Zn3Ga [Immm], -1% (001) biaxial strain | PBE | density of states within about 0.2 eV of the Fermi energy: 0.282 states/eV per atom | mean Fermi velocity ⟨vF⟩: 12.97 10⁵ m/s | mean in-plane stress (negative in compression): -1.113 GPa
V3PdCu3Mg [P4mm] | r2SCAN (remark: doubtful: the average over energy may be far from the value at the Fermi level itself, and can even change the other way) | density of states within about 0.2 eV of the Fermi energy: 0.536 states/eV per atom
CoNiAl2 [P4/mmm] | LDA | density of states within about 0.2 eV of the Fermi energy: 0.649 states/eV per atom | mean Fermi velocity ⟨vF⟩: 3.557 10⁵ m/s | near-EF spin polarization: 5.43 % | maximum atom-resolved spin moment: 0.219 Bohr magnetons
TaC [Fm-3m], on the lattice of VC | r2SCAN | density of states within about 0.2 eV of the Fermi energy: 0.256 states/eV per atom | mean Fermi velocity ⟨vF⟩: 10.90 10⁵ m/s
R-phase bismuth ferrite, -1.5% (0001) biaxial strain | PBE (remark: not the ground state; doubtful) | density of states within about 0.2 eV of the Fermi energy: 0.624 states/eV per atom
hcp lutetium, -0.75% uniaxial deformation along [0001] | PBE | density of states within about 0.2 eV of the Fermi energy: 1.702 states/eV per atom | mean Fermi velocity ⟨vF⟩: 3.005 10⁵ m/s | σ_uniaxial (tensile > 0): -0.714 GPa
WMoO6 [P4/mmm] | revPBE (remark: doubtful) | density of states within about 0.2 eV of the Fermi energy: 0.074 states/eV per atom
SrLaFe2O6 [P4/mmm], -1% uniaxial deformation along [001] | PBEsol | density of states within about 0.2 eV of the Fermi energy: 0.319 states/eV per atom | near-EF spin polarization: -50.09 % | maximum atom-resolved spin moment: 2.668 Bohr magnetons | strain energy Es: 0.915 meV atom⁻¹ | σ_uniaxial (tensile > 0): -2.572 GPa
L21 Co2MnGa | PBEsol | density of states within about 0.2 eV of the Fermi energy: 0.545 states/eV per atom | mean Fermi velocity ⟨vF⟩: 2.030 10⁵ m/s | near-EF spin polarization: 76.17 % | maximum atom-resolved spin moment: 2.658 Bohr magnetons | polarization-averaged intraband plasma energy: 2.160 eV | ⟨ρλ⟩ (orientational average): 26.05 10⁻¹⁶ Ω m²; vs experimental value: ordered moment 3 μB (L21, for Mn)
LiLaIn6 [P4/mmm], +3% uniaxial deformation along [110] | PBEsol | density of states within about 0.2 eV of the Fermi energy: 0.481 states/eV per atom
Pd2GeBi [Cm], +1% [100] uniaxial strain, lateral dimensions fixed | PW91 | density of states within about 0.2 eV of the Fermi energy: 0.359 states/eV per atom
Mn2Fe3PtNi4 [P4mm] | r2SCAN | density of states within about 0.2 eV of the Fermi energy: 0.656 states/eV per atom | near-EF spin polarization: -55.76 % | maximum atom-resolved spin moment: 3.784 Bohr magnetons